First-principles data

- YMnCrSi2 (space group I-4m2), neutral C interstitial, 25-atom cell: r2SCAN+rVV10 mean density of states in a window of roughly ±0.4 eV centred on E<sub>F</sub> 0.444 states/eV per atom, spin polarization near E<sub>F</sub> 5.52 %, net spin magnetic moment per cell 3.771 μ_B, highest spin moment of any atom 3.426 μ_B
- NaInGe (space group F-43m), neutral Ge interstitial, 24-atom cell: HSE06 mean density of states in a window of roughly ±0.4 eV centred on E<sub>F</sub> 0.181 states/eV per atom
- K<sub>3</sub>ScTa<sub>2</sub>O<sub>9</sub> (potassium scandium tantalum oxide) (space group P-3m1, #164), neutral tantalum vacancy defect, simulation box of 30 atoms: M11-L mean density of states in a window of roughly ±0.4 eV centred on E<sub>F</sub> 0.527 states/eV per atom
- intermetallic Co<sub>3</sub>NiCu<sub>2</sub> (space group P-6m2, #187), (11-20) facet, 7.4 Å thick: HSE06 vacuum work function 4.34 eV
- intermetallic AuAg (space group Pmma, #51), (001) facet, 15.0 Å thick: PBEsol calculated E<sub>gap</sub> 0.00 eV
- KO (potassium oxide) (space group Cmce, #64), (110) facet, 7.2 Å thick: HSE06 calculated E<sub>g</sub>^dir 2.415 eV
- CoNi7Ge4 (space group Pm), neutral Ge vacancy (site 2 of 4), 24-atom cell: HISS mean density of states in a window of roughly ±0.4 eV centred on E<sub>F</sub> 0.380 states/eV per atom
- Mg3Rh2NiIn3 (space group P-62m), (10-10) surface, 19.6 Å film: r²SCAN mean density of states in a window of roughly ±0.2 eV centred on E<sub>F</sub> 0.432 states/eV per atom
- ordered TaW<sub>0.5</sub>Mo<sub>0.5</sub> (space group Fm-3m, #225), neutral antisite tungsten on the molybdenum sublattice, simulation box of 32 atoms: r²SCAN mean outward relaxation of the nearest neighbours around the defect 0.007 Å, max. displacement of host atoms 0.008 Å
- Cu2SnCl6 (space group R3): rVV10 volume 23.6 A^3/atom
- M'-YTaO<sub>4</sub>, scandium atom occupying an yttrium lattice site, 1 in every 4 substituted: r2SCAN+D3(BJ)-ATM ΔE<sub>sub</sub> 0.95 eV
- intermetallic La<sub>3</sub>Pt<sub>8</sub>Zn (space group Cm, #8): HSE12s mean density of states in a window of roughly ±0.4 eV centred on E<sub>F</sub> 0.380 states/eV per atom
- Y5SnS4 (space group I4/m): PBEsol mean density of states in a window of roughly ±0.4 eV centred on E<sub>F</sub> 0.386 states/eV per atom
- intermetallic Y<sub>11</sub>ScPd<sub>2</sub>Ni<sub>2</sub> (space group P1, #1), near configuration: r²SCAN shortest Sc–Sc distance 3.440 Å
- Cu4MnTe4 (space group I-42m), Fe substituting for Mn, 1 in 4: r2SCAN+rVV10 mean density of states in a window of roughly ±0.4 eV centred on E<sub>F</sub> 0.443 states/eV per atom, spin polarization near E<sub>F</sub> 29.41 %, net spin magnetic moment per cell 14.15 μ_B, highest spin moment of any atom 4.103 μ_B
- intermetallic Y<sub>9</sub>Zn<sub>2</sub>Ga (space group Cmmm, #65): r²SCAN D<sub>calc</sub> 4.882 g/cm3, mean nearest-neighbor separation 3.189 Å, a-axis lattice constant 5.044 Å, length of lattice vector b 15.16 Å, c-axis length 8.904 Å, mean nearest-neighbour (NN) distance of zinc for a coordination number of 8 3.082 Å